Calculated properties

[r2SCAN+rVV10] monoclinic Y6InTe5 [C2/m]: absorptive part ε_2 of the interband dielectric function averaged from 800 to 2500 nm = 6.4
[r2SCAN+SOC] Ba2BiScO5 [Cmc21]: VB spin splitting = 7 meV, valence-band linear Rashba/Dresselhaus spin-splitting coefficient = 0.05 eV Å, spin splitting of the conduction band = 24 meV, spin-splitting coefficient α_CB = 0.16 eV Å